When B7N4P3 (I-4m2) (+1% uniaxial strain along [100]) is calculated with r2SCAN (remark: doubtful), the reciprocal of the direction-averaged inverse hole effective mass is 0.343 m0.
When brownmillerite-type Ca2Al2O5 (at 4 GPa) is calculated with HSE06 (remark: doubtful), the reciprocal of the direction-averaged inverse hole effective mass is 1.226 m0.
When Mg2GdLi (I4/mmm) (on the lattice of Mg2GdAg) is calculated with HSEsol, the computed band gap Eg is 0.0 eV.
We ran r2SCAN on tetragonal Ta5W4Al (P4/mmm) and found that its elastic stiffness constant C33 is 370.0 GPa, its elastic stiffness constant C44 is 74.96 GPa, its Hill-averaged Poisson ratio is 0.341, its speed of sound (longitudinal, polycrystalline) is 4.566 km s⁻¹, its transverse sound velocity vt of the polycrystalline aggregate is 2.242 km s⁻¹ and its θD^el is 292.8 K.